formula & symmetry & case & theory & remark & result \\
\hline
Hf3Nb2C4 & C2/m, monoclinic & - & PET-MAD-S 1.6 (machine-learned potential) & without LO-TO splitting & highest-frequency Γ mode without LO–TO splitting 653 cm^-1 \\
ZnAuSb & P63mc, hexagonal & - & HSE06 & - & mean density of states in a window of roughly ±0.2 eV centred on E_F 0.300 states/eV per atom \\
B2 PdAl & - & uniaxial [111] strain of +1% & HISS & - & mean density of states in a window of roughly ±0.2 eV centred on E_F 0.244 states/eV per atom; mean carrier speed at the Fermi energy 13.42 10⁵ m/s; strain energy 0.824 meV/atom; uniaxial stress σ (positive in tension) 1.729 GPa \\
Zr2Pt3 & Cmcm, orthorhombic & - & PBEsol & - & mean atomic volume 18 Å³ per atom \\
Mg3MnO4 & Pmmm, orthorhombic & - & PET-OMat-S (machine-learned potential) & - & G_VRH 97.10 GPa; E_VRH 238.1 GPa; ν_H 0.226; v_L (polycrystal) 8.358 km/s; transverse elastic wave velocity in the polycrystal 4.972 km/s; elastic Debye temperature θ_D 757.2 K \\
Ca2MgSi2S7 & P-421m, tetragonal & - & PBEsol & - & average electron effective mass 0.59 m_0 \\
chromium selenide bromide & C2/m, monoclinic & parallel spin alignment & r²SCAN+rVV10 & - & calculated electronic band gap 1.2 eV \\
Cs2NaVI6 & P-3m1 & +3% shear strain between [1-100] and [0001] & PBEsol & - & electron spin polarization in an energy window around E_F 100 %; highest spin moment of any atom 1.930 μB; strain energy 0.195 meV/atom; σ_shear 0.051 GPa \\